Compound; Symmetry; System; Functional; Result
LaRu3Si2; P6/mmm; -1.5% uniaxial strain along [0001]; MACE-MPA-0 (machine-learned potential); "energy relative to the unstrained cell 1.308 meV/atom; uniaxial stress, positive in tension -1.677 GPa"
hexagonal InScO3; P63/mmc, #194; (0001)-plane biaxial strain: -0.75%; MACE-MPA-0 (machine-learned potential); "energy relative to the unstrained cell 1.480 meV/atom; mean in-plane stress, positive in tension -2.437 GPa"